First-principles data

r2SCAN+rVV10 shifted to the HSE06 gap run on C12H20BPSi [P2_1, No. 4] finished: lowest photon energy with direct absorption coefficient α_dir ≥ 1 μm⁻¹ = 5.19 eV, calculated onset–gap separation (E_onset − E_gap) = 0.00 eV, lowest photon energy with direct absorption coefficient α_dir ≥ 10 μm⁻¹ = 5.41 eV, linear absorption coefficient (direct transitions, 589 nm) = 0.00 per μm, maximum theoretical PV efficiency for a 0.5-micrometer-thick absorber (direct absorption only) = 0.0 %
r2SCAN+rVV10 shifted to the HSE06 gap run on C8H14N2O9Sr [C2/c] finished: lowest photon energy with direct absorption coefficient α_dir ≥ 1 μm⁻¹ = 6.11 eV, calculated onset–gap separation (E_onset − E_gap) = 0.07 eV, lowest photon energy with direct absorption coefficient α_dir ≥ 10 μm⁻¹ = 6.22 eV, linear absorption coefficient (direct transitions, 589 nm) = 0.00 per μm, maximum theoretical PV efficiency for a 0.5-micrometer-thick absorber (direct absorption only) = 0.0 %
r2SCAN shifted to the HSE06 gap run on Sr3B6O11F2 [P2_1, No. 4] finished: lowest photon energy with direct absorption coefficient α_dir ≥ 1 μm⁻¹ = 8.14 eV, calculated onset–gap separation (E_onset − E_gap) = 0.90 eV, lowest photon energy with direct absorption coefficient α_dir ≥ 10 μm⁻¹ = 8.83 eV, linear absorption coefficient (direct transitions, 589 nm) = 0.00 per μm, maximum theoretical PV efficiency for a 0.5-micrometer-thick absorber (direct absorption only) = 0.0 %
r2SCAN shifted to the HSE06 gap run on olivine-type Mg2SiS4 [Pnma, No. 62] finished: lowest photon energy with direct absorption coefficient α_dir ≥ 1 μm⁻¹ = 4.81 eV, calculated onset–gap separation (E_onset − E_gap) = 0.78 eV, lowest photon energy with direct absorption coefficient α_dir ≥ 10 μm⁻¹ = 5.24 eV, linear absorption coefficient (direct transitions, 589 nm) = 0.00 per μm, maximum theoretical PV efficiency for a 0.5-micrometer-thick absorber (direct absorption only) = 0.0 %
r2SCAN+rVV10 shifted to the HSE06 gap run on sodium lead scandium chloride NaPbScCl6 [P-31c, No. 163] finished: lowest photon energy with direct absorption coefficient α_dir ≥ 1 μm⁻¹ = 5.02 eV, calculated onset–gap separation (E_onset − E_gap) = 0.04 eV, lowest photon energy with direct absorption coefficient α_dir ≥ 10 μm⁻¹ = 5.03 eV, linear absorption coefficient (direct transitions, 589 nm) = 0.00 per μm, maximum theoretical PV efficiency for a 0.5-micrometer-thick absorber (direct absorption only) = 0.0 %
r2SCAN shifted to the HSE06 gap run on NaSnO(AsO4) [C2/c, No. 15] finished: lowest photon energy with direct absorption coefficient α_dir ≥ 1 μm⁻¹ = 4.61 eV, calculated onset–gap separation (E_onset − E_gap) = 0.44 eV, lowest photon energy with direct absorption coefficient α_dir ≥ 10 μm⁻¹ = 5.61 eV, linear absorption coefficient (direct transitions, 589 nm) = 0.00 per μm, maximum theoretical PV efficiency for a 0.5-micrometer-thick absorber (direct absorption only) = 0.0 %
r2SCAN shifted to the HSE06 gap run on strontium hexahydroxocuprate(II) (Sr2Cu(OH)6) [P2_1/c, No. 14] finished: lowest photon energy with direct absorption coefficient α_dir ≥ 1 μm⁻¹ = 4.43 eV, calculated onset–gap separation (E_onset − E_gap) = 0.05 eV, lowest photon energy with direct absorption coefficient α_dir ≥ 10 μm⁻¹ = 6.23 eV, linear absorption coefficient (direct transitions, 589 nm) = 0.00 per μm, maximum theoretical PV efficiency for a 0.5-micrometer-thick absorber (direct absorption only) = 0.0 %
r2SCAN shifted to the HSE06 gap run on thallium promethium molybdenum oxide TlPmMo2O8 [P4/nnc, No. 126] (remark: 4f levels left out) finished: lowest photon energy with direct absorption coefficient α_dir ≥ 1 μm⁻¹ = 4.66 eV, calculated onset–gap separation (E_onset − E_gap) = 0.08 eV, lowest photon energy with direct absorption coefficient α_dir ≥ 10 μm⁻¹ = 4.98 eV, linear absorption coefficient (direct transitions, 589 nm) = 0.00 per μm, maximum theoretical PV efficiency for a 0.5-micrometer-thick absorber (direct absorption only) = 0.0 %
r2SCAN shifted to the HSE06 gap run on sodium aluminum tungstate (NaAlW2O8) [C2/c, No. 15] finished: lowest photon energy with direct absorption coefficient α_dir ≥ 1 μm⁻¹ = 6.29 eV, calculated onset–gap separation (E_onset − E_gap) = 0.19 eV, lowest photon energy with direct absorption coefficient α_dir ≥ 10 μm⁻¹ = 6.44 eV, linear absorption coefficient (direct transitions, 589 nm) = 0.00 per μm, maximum theoretical PV efficiency for a 0.5-micrometer-thick absorber (direct absorption only) = 0.0 %
r2SCAN shifted to the HSE06 gap run on Hf2(PO4)2(SeO4) [Cc] finished: lowest photon energy with direct absorption coefficient α_dir ≥ 1 μm⁻¹ = 5.80 eV, calculated onset–gap separation (E_onset − E_gap) = 0.24 eV, lowest photon energy with direct absorption coefficient α_dir ≥ 10 μm⁻¹ = 7.18 eV, linear absorption coefficient (direct transitions, 589 nm) = 0.00 per μm, maximum theoretical PV efficiency for a 0.5-micrometer-thick absorber (direct absorption only) = 0.0 %
r2SCAN+U shifted to the HSE06 gap run on LiSrCrF6 [P312] finished: lowest photon energy with direct absorption coefficient α_dir ≥ 1 μm⁻¹ = 6.10 eV, calculated onset–gap separation (E_onset − E_gap) = 0.13 eV, lowest photon energy with direct absorption coefficient α_dir ≥ 10 μm⁻¹ = 8.61 eV, linear absorption coefficient (direct transitions, 589 nm) = 0.00 per μm, maximum theoretical PV efficiency for a 0.5-micrometer-thick absorber (direct absorption only) = 0.0 %
r2SCAN shifted to the HSE06 gap run on Pb2(CO3)Br2 [P4/mbm] finished: lowest photon energy with direct absorption coefficient α_dir ≥ 1 μm⁻¹ = 4.14 eV, calculated onset–gap separation (E_onset − E_gap) = 0.40 eV, lowest photon energy with direct absorption coefficient α_dir ≥ 10 μm⁻¹ = 4.48 eV, linear absorption coefficient (direct transitions, 589 nm) = 0.00 per μm, maximum theoretical PV efficiency for a 0.5-micrometer-thick absorber (direct absorption only) = 0.0 %